We ran HISS+SOC on the Pb5 S3 Se1 Te1 (100) surface (space group Imm2, no. 44) (8.5 Å thin film) and found that its VBM depth below vacuum is 4.7 eV.

When the Co2 Ge2 Ni1 (11-20) surface (space group P-6m2, no. 187) (5.8 Å thin film) is calculated with r²SCAN+rVV10 (remark: not the ground state), the surface energy σ is 1.7 J/m².

When Ca2 Sn1 Te3 (space group P-3m1, no. 164) is calculated with DFT (PBEsol), the elastic Debye temperature θD is 230.6 K.

We ran r2SCAN meta-GGA on the Ba1 Cu1 Sr2 (11-20) surface (space group R-3m, no. 166) (8.7 Å thin film) and found that its ⟨dNN⟩ is 3.376 Å, its slab thickness between the outermost nuclei is 7.048 Å and its shortest interatomic distance is 3.020 Å.

We ran HSE06 hybrid DFT on the Sb1 Si1 Ti1 (100) surface (space group P4/nmm, no. 129) (10.8 Å thin film) and found that its computed band gap Eg is 0.0 eV.

When substitutional silver on the niobium site (Ag_Nb) in CuAu-type NbIr (substitution level 1/16) is calculated with optPBE-vdW, the energy of substitution is 1.8 eV.

When substitutional lead on the tantalum site (Pb_Ta) (site 2 of 3) in C4 Nb3 Ta3 W2 (space group P3m1, no. 156) (substitution level 1/12) is calculated with SCAN+rVV10 (remark: doubtful: it includes the strain energy of another functional's geometry), the energy of substitution is 4.2 eV.

We ran HSE06+D3(BJ) on Se8 Sn2 Ti1 Zr1 (space group P2, no. 3) and found that its computed band gap Eg is 0.6 eV.

When the Ca1 Ir2 Sc1 Ta1 (100) surface (space group I-4m2, no. 119) (4.3 Å thin film) is calculated with r2SCAN meta-GGA, the DOS within ~0.2 eV of EF is 0.987 states/eV per atom.

When Cr1 Mo1 N4 W2 (space group P-6m2, no. 187) is calculated with SevenNet-0 (machine-learned potential), the heat of formation is -0.3 eV atom⁻¹.

We ran rVV10 on a two-dimensional structure of Mo4 S4 Se6 W1 (space group Cm, no. 8) (layer count 1) and found that its directional harmonic mean hole mass ⟨1/mh*⟩⁻¹ is 0.616 mₑ.

When Sn1 Te1 (space group Pnma, no. 62) is calculated with HSE06 hybrid DFT, the computed band gap Eg is 0.3 eV. Experimentally, Sn1 Te1 (phase not stated) has a band gap of 0.3 eV (8e+20 carriers per cm³, 4.2 K, p-type, tunnelling).